First-principles data

We ran G0W0 with the Wannier-Mott model (from r2SCAN) on Ba2GaSbO6 (#225) and found that its energy of the lowest direct exciton by G0W0 and the Bethe-Salpeter equation is 2.46 eV. When Na3AgCl4 (Pm-3m) is calculated with G0W0 with the Bethe-Salpeter equation (from r2SCAN), the energy of the lowest direct exciton by G0W0 and the Bethe-Salpeter equation is 5.03 eV and the computed binding energy of the exciton that the optical gap counts is 1.46 eV.